Computed values

tetragonal Ba₂HfS₄ (space group I4/mmm, tetragonal)
functional: r²SCAN+rVV10 with the gap of HSE06, with independent particles
max. principal optical refractive index extrapolated to zero photon energy: 2.48
single-oscillator energy E0: 5.0 eV